Computed values

Sr2CaO3 in P-3m1, neutral Ca vacancy, under -2.4% of biaxial strain in the (0001) plane ({111} on the underlying cubic axes), 24-atom cell, from the pure elements by DFT (LDA) (remark: doubtful: it includes the strain energy of another functional's geometry) -> ΔEf 9.08 eV
GeSi4 in Cm, neutral Si interstitial, 30-atom cell, Si-rich by DFT-PBE (remark: doubtful: it includes the strain energy of another functional's geometry) -> ΔEf 3.79 eV
CdZn4S5 in #8, neutral Zn vacancy defect (site 1 of 4), supercell size: 30 atoms, reference: pure elements by vdW-DF-cx (remark: doubtful: it includes the strain energy of another functional's geometry) -> ΔEf 4.03 eV
InGa3Se4 in #156, neutral In vacancy defect, supercell size: 32 atoms, reference: pure elements by PBEsol+D3 (remark: doubtful: it includes the strain energy of another functional's geometry) -> ΔEf 3.15 eV
NbVO4 in #109, neutral O vacancy defect (next to 1 Nb and 2 V), supercell size: 36 atoms, reference: pure elements by DFT-r2SCAN (remark: doubtful: it includes the strain energy of another functional's geometry) -> ΔEf 6.08 eV
WMo3N4 in #187, neutral N vacancy defect (next to 6 Mo), supercell size: 32 atoms, reference: pure elements by vdW-DF (remark: doubtful: it includes the strain energy of another functional's geometry) -> ΔEf 1.40 eV
GaAl2N3 in #8, neutral H in an interstitial position, supercell size: 24 atoms, reference: pure elements by r2SCAN+D3(BJ) (remark: doubtful: it includes the strain energy of another functional's geometry) -> ΔEf 3.31 eV
MgCd2SeTe2 in #156, neutral Mg vacancy defect, supercell size: 24 atoms, reference: pure elements by PBE+D3 (remark: doubtful: it includes the strain energy of another functional's geometry) -> ΔEf 4.10 eV